Computed values

amorphous Ga-Zn-O with Ga:Zn = 1:5, O atom (neighbours Ga at 1.85 Å (which has 4 O), Zn at 1.95 Å (4 O), Zn at 1.98 Å (4 O), Zn at 2.29 Å (5 O)), defect-free, melt-quenched sample 6, broadened by 1 eV, energy scale aligned to the experimental peak of ZnO / r2SCAN with a full core hole (remark: not checked against measurements; a learned potential made the glass) / O K-edge XAS peak cross-section (1st of 3 peaks) 1.13 Mb / O K-edge XANES peak height (absolute cross section, 2nd of 3 peaks) 1.05 Mb / oxygen K-edge X-ray absorption cross section at peak 3 of 3 0.47 Mb
a-HfO$_2$/a-In$_3$GaZn$_2$O$_8$ stack, O atom (bonded to 1 H at 0.98 Å and 2 Hf at 2.22 to 2.32 Å; bonded to the added H; 5.7 Å into the amorphous HfO2 from the interface) at interstitial H (charge +1; 5.6 Å into the amorphous HfO2 from the interface) in a stack / r2SCAN ΔSCF on HSE06 geometries (remark: atoms' shifts narrowly missed their lab check; one small model of the interface) / ΔE$_B$(O 1s) relative to the same atom in the defect-free system 2.13 eV
H-decorated O vacancy near the interface of amorphous SiO$_2$ on amorphous InGaZnO$_4$, at a depth of 3.1 Å in amorphous InGaZnO$_4$ from interface 2 / HISS (remark: one site in one model; a lower structure may be missing; the passivant doesn't stay bonded at the defect; an unsure charge correction; its depth differs with its charge; not checked against measurements) / E$_{bind}$ of H (isolated-atom reference, positive = stable against loss of the atom), E$_F$ at the amorphous InGaZnO$_4$ VBM 5.62 eV / binding energy of H relative to a free H atom (positive if bound), Fermi level at midgap of amorphous InGaZnO$_4$ 3.84 eV
surface reaction SiH$_3$CH$_3$(a) → CH$_3$(a) + SiH$_3$(a) on Si-terminated NbSi$_2$(10$\bar{1}$2) with F preadsorbed at 16.3 atoms nm⁻², simulation cell of 1.53 nm² in the surface plane / r2SCAN+rVV10//rev-vdW-DF2 (remark: not checked against measurements; the surface itself rearranges; it may split as it lands; the layer rearranges into a higher form than its reference, and a lower one may exist; the layer has a lower arrangement that the search missed; may include a further rebuilding of the surface) / reaction energy with each species adsorbed separately 0.62 eV
amorphous In-Ga-O with In:Ga = 1:2, O vacancy (charge +1; the missing O was bonded to 1 In and 2 Ga; nearest metals Ga at 1.6 Å, In at 1.8 Å, Ga at 2.6 Å, Ga at 3.3 Å and In at 3.4 Å) / r²SCAN (remark: not checked against measurements; a learned potential made the glass; this form is never the stable one in HSE06) / root-mean-square width of the entire electron spin resonance spectrum arising from indium, gallium and hydrogen hyperfine interactions 130.7 mT / overall ESR hyperfine broadening from In, Ga and H nuclei (standard deviation σ, single dominant nucleus excluded) 58.3 mT / spin-density participation ratio normalised to a cell of about 180 atoms 0.044
HfN (Fm-3m), free-standing 1.75 nm thick (110) film, 11 atomic layers / r²SCAN (remark: magnetic here, unlike the bulk, perhaps spuriously) / maximum atomic magnetic moment 0.37 Bohr magnetons / minimum local magnetic moment (negative if antiparallel to the largest) -0.02 Bohr magnetons / net magnetic moment per 22-atom cell (sum of atomic moments) 0.73 Bohr magnetons
amorphous phase of Ta$_3$N$_5$, reaction Ta-N + HBr → Ta-Br + H-N of one molecule with one Ta-N bond, one site chosen for a low-lying TS, d(Ta–N) = 1.9 Å, ∠Ta–N–Ta = 145°, 6 N on the attacked Ta, 2 Ta on the leaving N / r2SCAN+rVV10 (remark: this method missed its lab check on reaction energies; a learned potential made the glass; other bonds change too; the search is unsure in glasses with a metal; the molecule splits at another bond first; the attacked bond doesn't fully break) / ΔE$_r$ with respect to the isolated gas molecule and the empty glass host (exothermic if < 0) -0.04 eV
reaction in which the HF$_2$⁻ anion, accompanied by the NH$_4$⁺ cation, splits the Si–O bond of Si(CH$_3$)(OH)$_2$–OSi(OH)$_3$ (a cluster model of a low-permittivity organosilicate) in water, 3 extra explicit H2O, [preassociated etchant] = 1 M, associative mechanism / ωB97M-V/SMD//B3LYP-D4 (remark: this method missed its lab check) / ΔE$_{elec}$ of the reactant complex vs. separated reactants -74.5 kJ/mol / electronic energy of TS1 (Si–F bond formation and 2 H transfers) relative to the separated reactants -24.3 kJ/mol / electronic energy of the first intermediate (adduct) relative to the separated reactants -57.8 kJ/mol / electronic energy of the second saddle point (H transfer) relative to the separated-reactant asymptote -22.6 kJ/mol / E$_{el}$(INT2, adduct) − E$_{el}$(separated reactants) -45.7 kJ/mol / electronic energy ΔE of the third TS (transfer of H) measured from the isolated reactants -31.5 kJ/mol
gas-phase dissociative electron attachment e⁻ + BCl2(OSiMe3) → BCl2⁻ + OSiMe3 / CCSD(T)//ωB97X-D3(BJ) (remark: not checked against measurements) / thermochemical threshold at 0 K 5.13 eV
amorphous WO3, reaction W-O + NH3 → W-NH2 + H-O of one molecule with one W-O bond, at one 1.83 Å bond picked for a low product, with the attacked W bonded to 6 O, and the leaving O to 2 W at an angle of 112° to the bond, before the molecule comes / r2SCAN+rVV10 (remark: a learned potential made the glass; its cells are open ones, with large voids) / Bader atomic charge Q of the attacked tungsten centre 2.98 e / Bader charge on the leaving O atom -1.06 e
gas-phase dissociation Sc(NH2)(NEtMe)2⁺ (rearranged) → Sc(NH2)(NEtMe)⁺ (rearranged) + NEtMe / ωB97M-V//ωB97X-D3(BJ) (remark: not checked against measurements) / E$_{diss}$ at 0 K 2.09 eV
Ir(111), with a quarter layer of O in fcc hollows (2×2), Co atom (in C3CoNO4; bonded to N, 2 C and O, and to Ir of the surface) of reacted Co(CO)3(NO) (split into C2CoNO3 (on Ir) and CO (on Ir and O)), coverage 0.98 per nm² / r2SCAN ΔSCF on r2SCAN+rVV10 geometries (remark: not checked against measurements; other products may be lower; less sure for a transition metal in a compound) / Co 2p3/2 CLS after adding the surface's pre-adsorption work function (ref. Co bonded to N and 3 C in Co(CO)$_3$(NO) gas) -3.11 eV / initial-state part of the Co 2p3/2 shift (relative to Co bonded to N and 3 C in gaseous Co(CO)3(NO), after adding the adsorbate-free surface's work function) -0.44 eV / final-state (screening) part of the Co 2p3/2 shift (relative to Co bonded to N and 3 C in gaseous Co(CO)3(NO), after adding the adsorbate-free surface's work function) -2.67 eV
Al substituting for Si at the coincidence interface of tetragonal WSi2(110) with Ta-terminated WC-type TaN(0001), one solute atom per 0.71 nm², matched at 4:9 surface cells, rotated by 0.2°, TaN strained by 3.1% and 2.3% / r²SCAN (remark: not checked against measurements; an idealized interface, with no sites tried inside the TaN) / lowest segregation energy, referenced to a substitutional site in bulk WSi$_2$ (negative values favour segregation) -0.19 eV
bare Cu(111), Cl atom (bonded to W, and to Cu of the surface; one of 2 alike) of intact adsorbed WCl5, coverage 1.14 per nm² / r2SCAN ΔSCF on r2SCAN+rVV10 geometries (remark: not checked against measurements; may be in another magnetic state) / ΔBE(Cl 2p3/2) vs. Cl bonded to H in HCl(g) (adsorbate-free surface work function Φ added) -4.79 eV / Cl 2p3/2 BE shift, initial-state part (adsorbate-free surface WF added, reference: Cl bonded to H in gas-phase HCl) 0.52 eV / Cl 2p3/2 BE shift due to final-state effects, referenced to Cl bound to H in HCl vapor (WF of the adsorbate-free surface added to the BE) -5.31 eV
Al(N(CH$_3$)$_2$)2(C5H5)_ads → Al(N(CH$_3$)$_2$)2_ads + C5H5_ads on the Al-terminated Ni$_2$Al$_3$ (10$\bar{1}$1) surface / harmonic transition-state theory on r2SCAN+rVV10//rev-vdW-DF2 (remark: the same calculation in rev-vdW-DF2 missed its lab check on barriers; an adsorbate's ring lies on the surface, and has nearly left its metal) / log10 of the forward rate constant in s⁻¹ at 200 °C 8.3 / log10 of the forward rate constant in s⁻¹ at 300 °C 9.2 / log10 of the forward rate constant in s⁻¹ at 400 °C 9.8
nitrogen on the oxygen site near the interface of a-Al$_2$O$_3$ on a-InGa$_3$Zn$_2$O$_8$, distance to interface 1 = 6.3 Å, in a-InGa$_3$Zn$_2$O$_8$, nearest neighbors 1 × Ga, 2 × In, 1 × Zn / HISS (remark: one site in one model; a metastable level in HSE06; includes a wider rearrangement of the stack; a lower state of another sort isn't counted; not converged with the cell's size; an unsure charge correction; the same calculation in HSE06 missed its lab check) / +5/+4 CTL referenced to the VBM of amorphous InGa$_3$Zn$_2$O$_8$ 2.75 eV / +4/+3 CTL referenced to the VBM of amorphous InGa$_3$Zn$_2$O$_8$ 2.69 eV
(0001)-oriented SiC (4H polytype) with one hydrogen atom bonded to each uppermost silicon atom, band of the antisymmetric C-H stretch of CH3 bonded to N (the 3rd highest in wavenumber of 3 such; 6 modes per cell) at the reacting site after the step Si-H* + Hf(NMe2)4 → Si-Hf(NMe2)3* + HNMe2, lateral cell size 1.0 nm² / rev-vdW-DF2 (remark: the product may have lower forms) / intensity-weighted band centre (harmonic) 2901 cm⁻¹
In:MgZnO$_2$ (Pmc2₁) at [In] = 6.6×10²⁰ cm⁻³, i.e. 3.12% of the Mg sites, ordered alloy supercell, periodic charge-neutral doping, pristine r2SCAN lattice constants / r²SCAN (remark: not checked against measurements) / SOC correction to E$_F$ − E$_C$ in a rigid-band model of the pristine host at equal electron density 0.000 eV
SrZrO$_3$ in the perovskite structure with 1 H_i and 1 Zr-site Y per 8 f.u., minimum-energy configuration among those sampled, fully optimized, P1 symmetry, a ≤ b ≤ c in pseudocubic notation / LDA (remark: not checked against measurements; the cell is polar, so this may be a frozen ferroelectric's response; includes local shifts around the defects) / ionic polarisation (point-charge model, formal valences) 2.4 μC/cm²
the reaction Rh(acac)(cod)* → Rh(cod)* + acac* on Rh(111) precovered with 10.2 Si per nm², 1.57 nm² cell, acac: acetylacetonate, cod: 1,5-cyclooctadiene / optB88-vdW//rev-vdW-DF2 (remark: the same calculation in rev-vdW-DF2 missed its lab check on clean surfaces' barriers; a bond is so stretched that an adsorbate may be little more than its pieces; an adsorbed state may be short-lived; only an estimate, as no saddle converged) / reaction barrier measured from the adsorbed reactant 0.29 eV
W$_2$C (P$\bar{3}$1m, no. 162), bound Cl–vacancy pair, with the vacancy on the C site,, most favorable of the nonequivalent C sites, Cl surrounded by 6 W and 7 C, counting the cost of creating the vacancy, chemical potentials of Cl from gaseous Cl$_2$ and of C from its elemental phase / RPBE on rescaled r2SCAN geometries (remark: not checked against measurements) / energy of solution ΔE$_{sol}$ (ZPE not included) 5.00 eV / solution energy with zero-point vibrational energy (ZPVE) evaluated at the r2SCAN level 5.04 eV
amorphous In-Ga-O with In:Ga = 1:1, Ga atom (bonded to 4 O; 2.49 Å from the defect) at interstitial H (charge -1; as a hydroxyl; nearest metals Ga at 2.3 Å, Ga at 2.5 Å, In at 2.5 Å, In at 3.2 Å and In at 3.2 Å) / HSE06 on r2SCAN geometries (remark: such values missed their lab check; a learned potential made the glass; metals trap two of the electrons, and in HSE06 such forms are almost never as stable as charge +1; includes a lasting rearrangement of the glass) / nuclear quadrupole coupling constant C_Q of ⁷¹Ga 20.2 MHz
H atom transfer from adsorbed CH$_3$CHCH$_2$ to the Si-terminated Mo$_5$Si$_3$(110) surface, leaving CH$_3$CHCH* / RPBE//rev-vdW-DF2 (remark: not checked against measurements) / reaction energy with each species adsorbed separately 0.30 eV
the reaction Ru(C6H6)(chd)* + O* → Ru(chd)* + cyclo[CH(O)CHCHCHCHCH]* on Ru(10-11), chd: 1,3-cyclohexadiene / harmonic transition-state theory on r2SCAN+rVV10//rev-vdW-DF2 (remark: the same calculation in rev-vdW-DF2 missed its lab check on barriers; only an estimate, as no saddle converged) / log10 of the forward reaction rate per site in s⁻¹ at unit coverages and 200 °C 3.0 / log10 of the forward reaction rate per site in s⁻¹ at unit coverages and 300 °C 4.7 / log10 of the forward reaction rate per site in s⁻¹ at unit coverages and 400 °C 6.0